Computed values

* caesium hexachlorogermanate in Fm-3m, (111) surface, 17.1 Å film: PBE ionization potential 6.49 eV
* In2Al3P4As in Imm2, (100) surface, 8.0 Å film: PBEsol ionization potential 5.55 eV
* SnSi2Ge3 in Pmn21, (100) surface, 4.0 Å film, hydrogen-capped: PBEsol ionization potential 4.99 eV
* Sn3GeO4 in P21, sheet, 1 layer: rev-vdW-DF2 (remark: doubtful) ionization potential 5.26 eV
* HfZrS3Te in Cm, sheet, 5 layers: r2SCAN (remark: doubtful: the smearing may have much effect on the result) ionization potential 5.14 eV
* niobium mononitride in I41md, (110) surface, 6.1 Å film: PBE ionization potential 2.52 eV
* ordered Ga0.5Al0.5N in P3m1, (11-20) surface, 6.3 Å film: HSE06@PBE ionization potential 6.73 eV
* Be2YN2Br in P-6m2, (11-20) surface, 6.3 Å film: r2SCAN (remark: doubtful: the cells may differ in a second way, such as a distortion that only some of them made, so their differences needn't come from the stated change) ionization potential 3.76 eV